cesium rubidium iron fluoride (Cs2RbFeF6) (space group Fm-3m), (110) surface, 9.7 Å film by r²SCAN+rVV10 -> ionization potential 5.81 eV
Ca3 S1 Te2 (10-10) surface (space group P6_3/mmc), 7.3 Å film by sX-LDA (remark: doubtful: the cells may differ in a second way, such as a distortion that only some of them made, so their differences needn't come from the stated change) -> ionization potential 4.34 eV
potassium copper oxide (K2CuO2), thin (110)-oriented layer, about 11 Å thick (on the ordered crystal's own axes), with Hg for the outermost Cu by SCAN+rVV10 -> ionization potential 3.87 eV
titanium vanadium oxide (TiVO4) (space group P2_1/m), (010) surface, 11.0 Å film by LDA+U -> ionization potential 5.66 eV